biaxially strained (+1.5%) clean Si(001)-(2×1), reaction Sb (adatom) + Si (top layer) → Sb (top layer) + Si (adatom) (an adatom's exchange into the top layer), cell cross-section 2.44 nm² parallel to the surface / r²SCAN+rVV10 (remark: a bare dimer is flat rather than buckled in some state; on this stretched face a flat dimer may be lower) / zero-point correction to the reaction energy -0.01 eV
monoclinic HfO2 (space group P21/c), Lu on Hf's site next to a vacancy of O, in its lowest form at each charge / DD-r²SCAN (remark: the supercell may bias an open shell's anisotropy; not checked against measurements) / lowest principal value of the elastic dipole (positive if it expands the crystal) (charge 0) 2.3 eV / middle principal value of the elastic dipole (positive if it expands the crystal) (charge 0) 2.9 eV / highest principal value of the elastic dipole (positive if it expands the crystal) (charge 0) 5.6 eV
tetragonal Ru2Al3 (space group I4/mmm), unsupported Ø 0.75 nm nanowire with [100] axial orientation, made, 10-atom Al6Ru4 repeat unit / r²SCAN / share of the bulk's bonds lost in the ideal cut (bonds of up to 3.18 Å) 34 % / share of undercoordinated atoms in the ideal cut 90 %
Si at the Ir(111)/TaN(0001) coincidence interface with N-terminated WC-type TaN, area per solute 1.02 nm², supercell with 16:13 surface cells, rotation angle 13.9°, in-plane strains in TaN of 2.7% and 2.7% / RPBE (remark: not checked against measurements; an idealized interface, with no sites tried inside the TaN) / segregation energy from a substitutional site in bulk Ir (negative if bound) (most stable site) -1.42 eV
tetragonal TiAl3 (space group I4/mmm), vacancy-mediated Sb diffusion, at an Al lattice site with a paired Al vacancy, rich limits bounded by the pure elements or by spontaneously forming vacancies, no competing compounds included / RPBE on r²SCAN geometries (remark: the same calculation in r2SCAN missed its lab check; an upper bound; diffusion in real samples may be far faster) / activation energy of diffusion with equilibrium vacancies (Ti-rich) 2.32 eV / activation energy of diffusion with equilibrium vacancies (Al-rich) 2.83 eV
bare Ir(111), ordered monolayer of the carboxylic acid C13H26O2 (R-COOH → RCOO* + ½ H2, R = dodecyl), 3.93 molecules per nm², 1 per cell / rev-vdW-DF2 (remark: this kind of calculation missed its lab check) / monolayer thickness (from the uncoated surface's top atom to the molecules', not counting H) 13.1 Å
alpha-Ga2O3 (space group R-3c), C on O's site, charge -1, 1 unpaired electron, no free-carrier scattering, 1e20 defects/cm³, averaged over directions / HSE06 (partly with r²SCAN force constants) + T-matrix and Boltzmann transport (remark: the same calculation in r2SCAN missed its lab check on dopants that give free carriers; leaves out scattering by the defect's spin or reorientation; the change in the bonds probably reaches beyond the atoms calculated) / lattice thermal conductivity at 300 K (with only the defect's mass change) 14.7 W/(m K)
Si(100)-(2×1) with the dangling bond of every dimer atom saturated by one F, O atom (in C6H15O3Si; bonded to C and Si; one of 3 alike) of reacted Si(OEt)4 (split into C6H15FO3Si (with F from the slab, with no bond to the surface) and C2H5O (on Si)), surface coverage 0.85 nm⁻² / r²SCAN+rVV10 (remark: other products may be lower) / bond length O-C 1.43 Å / bond length O-Si 1.61 Å / height above the adsorbate-free surface's top heavy atom 2.4 Å
layered hexagonal phase of Al0.67Sc0.33N containing zinc at 2.08% and titanium at 2.08% of the cation sites, constrained to stay flat, fully relaxed, single Al30Sc16TiZnN48 SQS / r²SCAN+rVV10 / effective coordination number of Al 4.6 / mean bond length of Al 1.975 Å / effective coordination number of Sc 4.9 / mean bond length of Sc 2.111 Å / effective coordination number of Zn 4.3 / mean bond length of Zn 2.091 Å
In2O3(111) (bixbyite, Ia-3, fluorinated surface, 3.4 F/nm²), ligand transfer F* + Zn(CH3)2 → CH3* + ZnF(CH3), which hands CH3 to a top In atom (originally bonded to 3 O and 3 F), simulation cell with a 1.78 nm² cross-section parallel to the surface / ωB97M-V//r²SCAN+rVV10 (remark: not checked against measurements) / reaction energy (from the separated reactants to the separated products) 0.87 eV / reaction energy (from the separated reactants to the adsorbed products, before desorption) -0.63 eV / desorption energy of the gaseous product 1.50 eV
amorphous InGaZnO4 with a surface OH density of 6.9 nm⁻², band of the rock of CH3 bonded to C (mixed with the C-C stretch of CH3 bonded to C; the 3rd highest in wavenumber of 3 such; 2 modes per cell) at the reacting site after the step O-AlMe(OiPr)* + H2O → O-Al(OH)(OiPr)* + CH4 (earlier: AlMe2(OiPr) monomer binds at O-H and loses Me as CH4), cell covering 1.2 square nanometres / PBEsol (remark: such values missed their lab check in r2SCAN+rVV10; one small patch, and a learned potential made the glass; the product may have lower forms) / harmonic wavenumber (intensity-weighted mean) 900 cm-1
TiN(100) with one Ti at 0.2 Å depth replaced by Si / RPBE on rescaled rev-vdW-DF2 geometries (remark: the same calculation in rev-vdW-DF2 missed its lab check on pure metals) / substitution energy (Si taken from solid Si, Ti returned to solid Ti) 3.48 eV
Mn at the Σ5 (001) twist grain boundary in fcc Cu, substituting for Cu 2.8 Å from the boundary plane, one solute atom per 0.64 nm² / r²SCAN (remark: this method missed its lab check) / segregation energy from a substitutional site in bulk Cu (negative if bound) -0.03 eV
orthorhombic NiSi (space group Pnma), pair of off-center substitutional O atoms on Ni sites, MnP prototype, 96 sites in the supercell, d = 2.31 Å, site distance 2.65 Å, common host neighbours: 1, 3 Si around each O / PBEsol on rescaled r²SCAN geometries (remark: not checked against measurements; may include binding to the vacancy beside O) / binding energy (positive if they attract) 1.412 eV
low-cristobalite SiO2(101) (single-silanol coverage: 4.9 nm⁻²), band of the O-H stretch of weakly hydrogen-bonded OH bonded to Si (the higher in wavenumber of 2 such; one mode per cell) at the reacting site after the step La-O-H* + HfCl4 → La-O-HfCl3* + HCl (earlier: LaCp3 binds at O-H and loses Cp as CpH, then H2O replaces the grafted group's Cp with OH, releasing CpH (twice)), cell covering 1.6 square nanometres / rev-vdW-DF2 (remark: such values missed their lab check in r2SCAN+rVV10; the product may have lower forms) / harmonic wavenumber 3582 cm-1
Mn migration along the hcp Ru (10-12)[1-210] symmetric tilt GB / RPBE (remark: the same calculation in r2SCAN missed its lab check) / migration barrier of the pair of substitutional Mn and a vacancy on Ru sites (along [1-210]) 2.22 eV / migration barrier of the pair of substitutional Mn and a vacancy on Ru sites (along [10-1-1]) 2.51 eV / migration barrier of the Mn interstitial or interstitialcy (along [1-210]) 0.67 eV
HfZrO4 (space group Cmmm), Ce dopant on a Zr site / r²SCAN / Bader charge of the Ce atom (defect charge 0) 2.43 e / Bader charge of the Ce atom (defect charge -1) 2.14 e
bare Mo(110) substrate, ordered monolayer of the thiol C6HF5S (R-SH → RS* + ½ H2, R = pentafluorophenyl), packing density 4.09 molecules/nm², 2 per supercell / rev-vdW-DF2 / mean number of bonds to the surface 3 per molecule / mean bond length from the molecule's S to the surface's Mo 2.46 Å
amorphous In-Ga-Zn oxide (In:Ga:Zn = 4:1:1), O atom (bonded to 2 In and 2 Ga; 3.98 Å from the defect) at two interstitial H from a split H2 (charge 0; as one H on metal and a hydroxyl; the metals nearest to either H are In at 1.8 Å, In at 2.6 Å, In at 2.6 Å, In at 2.6 Å and In at 2.7 Å) / LAK on r²SCAN geometries (remark: such values missed their lab check; a learned potential made the glass) / quadrupole coupling C_Q of ¹⁷O 2.74 MHz
wurtzite AlN (space group P63mc), Sc dopant on an Al site next to a N self-interstitial, lowest-energy structure taken separately for each charge / HSE06 (remark: not checked against measurements) / transition level above the valence band top at a hydrostatic volume change of -1.5% (+1/0) 1.708 eV / transition level above the valence band top at a hydrostatic volume change of +1.5% (+1/0) 1.768 eV / transition level above the valence band top at -2% biaxial strain in the (001) plane (+1/0) 1.769 eV / transition level above the valence band top at +2% biaxial strain in the (001) plane (+1/0) 1.678 eV / transition level above the valence band top at -1% strain under uniaxial stress along [100] in the most favourable orientation (+1/0) 1.787 eV / transition level above the valence band top at +1% strain under uniaxial stress along [100] in the most favourable orientation (+1/0) 1.726 eV
V_In near the HfO2/In-terminated InAs(001) interface, 6.7 Å into the InAs from interface 2, the lower cation-terminated (001) face of InAs against HfO2, at a site bonded to 4 As / r²SCAN (remark: one site in one model; one charge is only metastable; the same calculation in HSE06 missed its lab check) / transition level above valence band of InAs (-2/-3) 0.41 eV
B1 MgO, F dopant on an O site next to a Ti dopant on a Mg site, charge 0, spin 3/2, about Cs symmetry, nucleus: O with 6 Mg at 2.09 to 2.11 Å, 3.58 Å from the atom with the most spin / HSE06 / net p spin on the atom (in its PAW sphere) 0.014 electrons
CH3 adsorbate on Al-terminated RuAl(100) bearing 5.6 Cl atoms nm⁻², 1.07 nm² of surface per periodic cell / RPBE//rev-vdW-DF2 (remark: the same calculation in rev-vdW-DF2 missed its lab check on clean surfaces; the search may have missed a lower arrangement of the layer) / adsorption energy (negative if bound) -1.59 eV / change in adsorption energy from the clean surface (positive if weaker) 0.45 eV
zinc-blende ZnSe (space group F-43m), Zn vacancy, charge state -2 / PBEsol (remark: a lower structure may have been missed; this charge state may not be the stable one) / distance from the vacant site to Se (the 4 nearest Se) 2.26 Å